Computed values

formula & symmetry & case & measured & functional & remark & result \\
\hline
Ag3Pb3AuBi & Pmm2 & - & - & r²SCAN & - & density of states within about 0.4 eV of the Fermi energy 0.353 states/eV per atom \\
Mo1 N2 Ti1 & C2/m, no. 12 & substitutional vanadium impurity at the Mo site (site 3 of 3), 1 in every 8 substituted & - & r²SCAN & - & density of states within about 0.4 eV of the Fermi energy 0.390 states/eV per atom \\
Sb2 V3 & R-3m, no. 166 & - & - & optB86b-vdW & - & density of states within about 0.4 eV of the Fermi energy 0.810 states/eV per atom \\
La4Bi3 & I-43d & Y substituting for La, 1 in 16 & - & LDA & - & density of states within about 0.4 eV of the Fermi energy 1.036 states/eV per atom \\
lanthanum orthoferrite (LaFeO3) & R-3c, no. 167 & substitutional Cd impurity at the La site, dopant: Cd, 25% & - & PBEsol & - & density of states within about 0.4 eV of the Fermi energy 0.489 states/eV per atom; spin polarisation of the electronic states near the Fermi level -57.72 %; total spin moment per cell 11.89 Bohr magnetons; max. atomic spin moment ms 2.680 Bohr magnetons \\
C1 N3 Nb1 Ti3 & R3m, no. 160 & neutral N on the C site, cell size N_atoms = 32 & - & r²SCAN & - & density of states within about 0.4 eV of the Fermi energy 0.379 states/eV per atom \\
C3 Hf1 Ta2 & P-3m1, no. 164 & neutral Ta vacancy (site 2 of 3), cell size N_atoms = 48 & - & PBEsol & - & density of states within about 0.4 eV of the Fermi energy 0.266 states/eV per atom \\
AlB2-type vanadium diboride & - & substitutional C impurity at the B site, 1 in every 16 substituted & - & LAK & - & density of states within about 0.4 eV of the Fermi energy 0.420 states/eV per atom \\
S4 Ta1 W1 & P-6m2, no. 187 & neutral interstitial F atom, cell size N_atoms = 24 & - & LDA & doubtful & density of states within about 0.4 eV of the Fermi energy 0.158 states/eV per atom \\
Co1 Ni1 Si4 & R-3m, no. 166 & substitutional Pt impurity at the Ni site, 1 in every 4 substituted & - & PBEsol & - & density of states within about 0.4 eV of the Fermi energy 0.204 states/eV per atom \\
Mo7 N8 W1 & P-6m2, no. 187 & substitutional B impurity at the N site (site 4 of 4), dopant: B, 12.5% & - & r²SCAN & doubtful: the average over energy may be far from the value at the Fermi level itself, and can even change the other way & density of states within about 0.4 eV of the Fermi energy 0.348 states/eV per atom \\
Co1 Fe1 Ni1 & P3m1, no. 156 & - & - & PBEsol & - & density of states within about 0.4 eV of the Fermi energy 1.234 states/eV per atom; spin polarisation of the electronic states near the Fermi level -45.82 %; max. atomic spin moment ms 2.364 Bohr magnetons \\
δ-molybdenum mononitride & P63mc, no. 186 & substitutional Sb impurity at the Mo site (site 2 of 2), 1 in every 16 substituted & - & PBEsol & - & density of states within about 0.4 eV of the Fermi energy 0.476 states/eV per atom \\
C2 Nb1 Si1 & P3m1, no. 156 & substitutional N impurity at the C site (site 1 of 6), dopant: N, 5.56% & - & r²SCAN & - & density of states within about 0.4 eV of the Fermi energy 0.348 states/eV per atom \\
Mo2 Nb1 S8 Ta1 & P-6m2, no. 187 & neutral S on the Mo site, cell size N_atoms = 36 & - & r²SCAN & - & density of states within about 0.4 eV of the Fermi energy 0.393 states/eV per atom \\
Ag1 Cu2 Pd1 & P4/mmm, no. 123 & - & - & PBE & - & density of states within about 0.4 eV of the Fermi energy 0.304 states/eV per atom \\
Ti2GeSi3 & C222 & neutral Ti vacancy (site 3 of 3), 24-atom cell & - & PBEsol & - & density of states within about 0.4 eV of the Fermi energy 0.453 states/eV per atom \\
MnSb & P63/mmc & - & ordered moment 3.3 μB (NiAs type, powder, for Mn, 293 K, magnetic form factor extrapolated to zero scattering vector, neutron diffraction) & rev-vdW-DF2 & - & density of states within about 0.4 eV of the Fermi energy 0.883 states/eV per atom; spin polarisation of the electronic states near the Fermi level -34.68 %; max. atomic spin moment ms 2.795 Bohr magnetons \\
TaTi3Si4 & Pmmm & neutral N interstitial, 32-atom cell & - & revTPSS & - & density of states within about 0.4 eV of the Fermi energy 0.564 states/eV per atom \\
fluorite-type nickel disilicide & - & - & - & PBE & - & density of states within about 0.4 eV of the Fermi energy 0.295 states/eV per atom \\
gold (Au) & Im-3m, no. 229 & - & - & TPSS & - & density of states within about 0.4 eV of the Fermi energy 0.276 states/eV per atom \\
Ag3 Au3 Li2 & P-6m2, no. 187 & substitutional Ga impurity at the Li site (site 2 of 2), dopant: Ga, 25% & - & LAK & doubtful: the k-mesh, or the interpolation on it, may be too coarse & density of states within about 0.4 eV of the Fermi energy 0.305 states/eV per atom \\
AuCuSnBi & P3m1 & Sb substituting for Sn, 1 in 9 & - & SCAN & - & density of states within about 0.4 eV of the Fermi energy 0.352 states/eV per atom \\
B4 C2 Hg1 Si2 Zn1 & Pm, no. 6 & - & - & AM05 & - & density of states within about 0.4 eV of the Fermi energy 0.121 states/eV per atom \\